Calculated properties

Task: estimate the r2SCAN+rVV10 result for the reaction O-[C10H23Si]* + Hf(NMe2)4 → O-Hf(NMe2)3* + [C10H23Si]NMe2 (Hf(NMe2)4 = tetrakis(dimethylamido)hafnium) at a full inhibitor layer of (dimethylamino)dimethyl(octyl)silane (bound by SiMe2(nOct)(NMe2) + H* → SiC10H23* + C2H7N; 2.8 per nm²), less one molecule per cell, on amorphous SiO2 film surface with an areal OH density of 4.1/nm² (1.45 nm² supercell) (remark: an unconfirmed saddle; one patch of a glass that a learned potential made; the reference layer relaxed to a lower form; the slab has a lower form).
Answer: Bader partial charge on the reacting O atom in the transition-state structure -1.68 e, Bader partial charge on the reacting Si atom in the transition-state structure 2.94 e, Bader partial charge on the reacting Hf atom in the transition-state structure 2.45 e and Bader partial charge on the reacting N atom in the transition-state structure -1.23 e